Simulation summary

With HISS, we obtain for Cl interstitial in amorphous In-Ga-Zn-O (In:Ga:Zn = 3:1:1) (at a site where it relaxes in charge state -1 to a chloride ion with one Cl–Zn bond of 2.36 Å and two Cl–In bonds of 2.60 and 2.62 Å, Fermi level at the CBM, relative to ½Cl2) (remark: a learned potential made the glass; not checked against measurements; one site in one model; includes a lasting rearrangement of the glass) a charged-state formation energy (q = -1) of -1.39 eV.
Calculations on SiH2OCH(CH2N(CH3)2)(CH3)* on Ni(111) with optB88-vdW//rev-vdW-DF2 (remark: the same calculation in rev-vdW-DF2 missed its lab check) yield a formation energy w.r.t. CH4(g), NH3(g), H2O(g), SiH4(g) and H2(g) of 1.51 eV.
Calculations on self-trapped holes (a peroxide at charge +2) in amorphous In-Ga-Zn oxide (In:Ga:Zn = 10:1:1) (on atoms within a few Å of an O site at the top of the valence band, originally bonded to Ga at 1.90 Å, Zn at 2.07 Å, In at 2.20 Å, In at 2.27 Å, Fermi level at the conduction band minimum, against the perfect film) with DD-PBE0 (remark: a learned potential made the glass; not checked against measurements, and a related check on crystals missed; one site in one model) yield a charged-state formation energy (q = +2) of 2.47 eV.
Calculations on a single Cl-for-O substitution in an amorphous oxide with cation composition In:Ga:Zn = 2:1:2 (Fermi energy at the conduction band edge, ½Cl2 and ½O2 reference states, O site formerly bound to Ga (1.80 Å), Zn (1.96 Å), In (2.10 Å)) with HISS (remark: a learned potential made the glass; not checked against measurements; one site in one model) yield a charged-state formation energy (q = +1) of 2.53 eV and a charged-state formation energy (q = -1) of 5.84 eV.
With optB88-vdW//rev-vdW-DF2, we obtain for Ru(Me-amd)(CO) adsorbed on Ru(10-15) (Me-amd: N,N'-dimethylacetamidinate) (remark: the same calculation in rev-vdW-DF2 missed its lab check) a formation energy E_f with respect to solid ruthenium and gaseous CH4, NH3, H2O and H2 of 3.06 eV.
With RPBE//rev-vdW-DF2, we obtain for RuCl(CO)3 adsorbed on Ru/Si-terminated CsCl-type RuSi(110) (remark: the same calculation in rev-vdW-DF2 missed its lab check; some starts fell apart, so it may be short-lived) a formation energy E_f with respect to solid ruthenium and gaseous CH4, H2O, HCl and H2 of 5.00 eV.
With RPBE//rev-vdW-DF2, we obtain for CCHCHCCCH2CC adsorbed on the Ir(211) surface (remark: the same calculation in rev-vdW-DF2 missed its lab check) a formation energy relative to CH4(g) and H2(g) of 10.36 eV.
With rev-vdW-DF2, we obtain for SiH2 adsorbed on Mo/Si-terminated tetragonal MoSi2(110) (remark: this method missed its lab check) a formation energy relative to SiH4(g) and H2(g) of -1.06 eV.
Calculations on interstitial O in amorphous InGaZnO4 (cooling rate of 3 × 10¹² K/s) (at a site where it rests at charge 0 as a peroxide ion, with O bonded to Ga at 1.93 Å, Ga at 1.94 Å, and O bonded to In at 2.25 Å, Zn at 2.38 Å, Fermi level at the conduction band minimum, against ½O2) with hybrid DFT (HSE06) (remark: a learned potential made the glass; not checked against measurements, and a related check on crystals missed; one site in one model) yield a charged-state formation energy (q = 0) of 1.01 eV and a charged-state formation energy (q = -2) of -0.59 eV.
With optB88-vdW//rev-vdW-DF2, we obtain for adsorbed CH3CH2CH2 on Al-terminated Al3Ti(110) (remark: the same calculation in rev-vdW-DF2 missed its lab check) a formation energy relative to CH4(g) and H2(g) of 1.67 eV.
Calculations on CCN adsorbed on Si-terminated TiSi2(111) (Strukturbericht C54) with rev-vdW-DF2 (remark: this method missed its lab check; the surface itself rearranges) yield a formation energy relative to CH4(g), NH3(g) and H2(g) of 3.40 eV.
Calculations on AlHF/γ-TiAl(110) (Al-terminated) with rev-vdW-DF2 (remark: this method missed its lab check) yield a ΔEf vs. Al(s) and HF(g) of -2.23 eV.
With DD-PBE0, we obtain for Cl interstitial in amorphous In-Ga-Zn-O (In:Ga:Zn = 1:1:4) (site that at charge -1 holds Cl as chloride bridging three Zn cations at 2.39, 2.46 and 2.66 Å, Fermi energy at the conduction band bottom, half of one Cl2 molecule as reference) (remark: a learned potential made the glass; not checked against measurements; one site in one model) a charged-state formation energy (q = -1) of -1.24 eV.
With DFT (r2SCAN), we obtain for interstitial H near the interface of amorphous HfO2 on amorphous In2O3 (2.1 Å into the amorphous In2O3 from interface 2, bonded to 1 O at charge +1, bonded to 1 In at charge -1, Fermi level at the VBM of amorphous In2O3, against H2 molecules) (remark: one site in one model; includes a wider rearrangement of the stack; not converged with the cell's size; its depth differs with its charge; not checked against measurements) a ΔHf (q = -1) of 3.25 eV.
With rev-vdW-DF2, we obtain for CH2NH2 adsorbed on Co/Si-terminated CoSi2(110) (remark: this method missed its lab check) a formation energy relative to CH4(g), NH3(g) and H2(g) of 0.18 eV.
With optB88-vdW//rev-vdW-DF2, we obtain for Al(CH3)Cp adsorbed on Al/Ni-terminated NiAl(110) (remark: the same calculation in rev-vdW-DF2 missed its lab check) an energy of formation from Al(s), CH4(g) and H2(g) of 5.07 eV.
With DFT (r2SCAN), we obtain for an O-vacancy center near the dielectric/semiconductor interface of HfO2/SiO2/s-Si0.75Ge0.25(001) (strained to Si) (2.2 Å into the amorphous SiO2 from interface 1, the upper (001) face of Si0.75Ge0.25 against SiO2, at a site bonded to 2 Si, Fermi level at the VBM of Si0.75Ge0.25, against O2 molecules) (remark: one site in one model; not converged with the cell's size; not checked against measurements) a ΔHf (q = +2) of 8.37 eV and a ΔHf (q = +1) of 6.94 eV.
Calculations on the Co(CH2CHCH2)(CO)/CoSi(100) adsorption system (Co/Si-terminated, precovered with 12.8 Si atoms nm⁻²) (1.17 nm² of surface per periodic cell) with RPBE//rev-vdW-DF2 (remark: the same calculation in rev-vdW-DF2 missed its lab check on clean surfaces) yield a formation energy taking Co(s), CH4(g), H2O(g) and H2(g) as the reference states of 4.55 eV and a ΔΔE_ads vs. clean surface (positive = weaker binding) of -0.06 eV.
With optB88-vdW//rev-vdW-DF2, we obtain for AlHF adsorbed on the Mo(110) surface (remark: the same calculation in rev-vdW-DF2 missed its lab check; some starts fell apart, so it may be short-lived) a ΔEf vs. Al(s) and HF(g) of -3.00 eV.
With HISS, we obtain for nitrogen incorporated in place of oxygen in an amorphous Ga-Zn-O network (Ga-to-Zn ratio of 1 to 1) (at an O site with original bond lengths of 1.84 and 1.86 Å (Ga–O) and 1.94 Å (Zn–O), EF at the CBM, relative to ½N2 and ½O2) (remark: a learned potential made the glass; not checked against measurements, and a related check on crystals missed; one site in one model) a charged-state formation energy (q = +1) of 6.68 eV and a charged-state formation energy (q = -1) of 3.50 eV.
Calculations on a single N-for-O substitution in an amorphous oxide with cation composition In:Ga:Zn = 4:1:1 (O site with original O–In bond lengths of 2.12, 2.15, 2.17 and 2.20 Å, EF at the CBM, referenced to ½N2 and ½O2) with DD-PBE0 (remark: a learned potential made the glass; not checked against measurements, and a related check on crystals missed; a single hole may be bound too weakly; one site in one model) yield a charged-state formation energy (q = 0) of 5.13 eV.
With HISS, we obtain for N_O in a-In2O3 (in place of an O atom that had three In neighbors at 2.04, 2.05 and 2.10 Å, Fermi level at the bottom of the conduction band, with 1/2 N2 and 1/2 O2 as references) (remark: a learned potential made the glass; not checked against measurements, and a related check on crystals missed; a single hole may be bound too weakly; one site in one model; may include the glass's own relaxation) a charged-state formation energy (q = 0) of 4.62 eV.
With RPBE, we obtain for an Rh vacancy in the (210) surface of fcc Rh (larger 180-site slab cell, bulk-terminated surface) (remark: not checked against measurements; this ideal face wouldn't be stable in equilibrium) a formation energy referenced to the bulk of -0.03 eV.
Calculations on fluorine interstitial defect in a-In-Ga-O, In/Ga = 1/1 (fluoride site at q = -1, F–In bond lengths 2.17, 2.24 and 2.33 Å, EF at the CBM, referenced to ½F2) with HISS (remark: a learned potential made the glass; not checked against measurements; one site in one model) yield a charged-state formation energy (q = -1) of -3.40 eV.